VHfGe [#129] / GGA-PBEsol / ρab (phonon-limited, 300 K): 12.65 μΩ·cm / ρph(300 K) along c: 30.96 μΩ·cm / λe-ph: 0.187 / electron mean free path λ (300 K): 10.99 nm
SnCu4Sb [#166] / r²SCAN / cell volume per atom: 16.8 Å^3/atom
GaHCl [#139] / r²SCAN / softest optical mode frequency at q = 0 (negative if unstable): 24.89 cm-1 / mean high-frequency relative permittivity: 3.322 / directionally averaged long-wavelength refractive index: 1.823 / linear birefringence (e-ray index minus o-ray index): -0.300
Ni3Sb [Pm-3m] / r²SCAN+rVV10 / electronic density of states near the Fermi level (within about 0.2 eV): 0.854 states/eV per atom / average vF: 2.857 10⁵ m/s / Drude plasma energy ħω_p averaged over directions: 4.255 eV / ρ × λ (directional average): 8.385 10⁻¹⁶ Ω m²
Pt5W [#189], pressurized to 3 GPa / CHGNet 0.3.0 (machine-learned potential) (remark: without LO-TO splitting) / highest optical phonon frequency at Γ: 146 cm-1
LiNbO3-type TiZnO3 [#161], biaxially strained by +1.5% in the (0001) plane / r²SCAN / softest optical mode frequency at q = 0 (negative if unstable): 120.7 cm-1 / mean high-frequency relative permittivity: 5.545 / directionally averaged long-wavelength refractive index: 2.355 / linear birefringence (e-ray index minus o-ray index): -0.180
TiNb2N [P4/nmm] / LDA / cell volume per atom: 13.4 Å^3/atom
Al3PdZr2 [#166] / WC / electronic density of states near the Fermi level (within about 0.2 eV): 0.994 states/eV per atom
RbGeH2 [#5] / LDA / cell volume per atom: 22.0 Å^3/atom
CoZr3 [#63] / PET-OMAD-S (machine-learned potential) (remark: without LO-TO splitting) / highest optical phonon frequency at Γ: 212 cm-1
InAlS3 [R3c], -4.5% uniaxial strain along [0001] / PET-OMat-S (machine-learned potential) / cell volume per atom: 19.5 Å^3/atom
NbCu3Se2Te2 [#35] / GGA-PBEsol / cell volume per atom: 23.5 Å^3/atom